{"compound": "orthorhombic GaSbSc₂", "space_group": "Cmcm, orthorhombic", "system": "uniaxial strain ε = -3.6% along [001]", "method": "HSEsol", "computed band gap [eV]": 0.00}
{"compound": "LaCoIr", "space_group": "Imma", "method": "DFT-PBEsol", "computed band gap [eV]": 0.00}